Simulation summary

The (Al(Hf)–Ga(Hf)) defect complex in ordered Hf0.5Zr0.5O2 in Pc, #7 (-2 charge state, polar o-phase, Hf and Zr ordered on alternate (001) planes) was studied in DFT (r2SCAN) (remark: such values missed their lab check, which had only other elements), where its Zr 3d binding energy shift relative to defect-free bulk in the initial-state approximation (single atom 2.8 Å from the defect centre) equals -0.32 eV, its Zr 3d binding energy shift relative to defect-free bulk in the initial-state approximation (single atom 3.3 Å from the defect centre) equals -0.61 eV, its Hf 4f binding energy shift relative to defect-free bulk in the initial-state approximation (single atom 4.3 Å from the defect centre) equals -0.57 eV and its Zr 3d binding energy shift relative to defect-free bulk in the initial-state approximation (single atom 5.3 Å from the defect centre) equals -0.52 eV.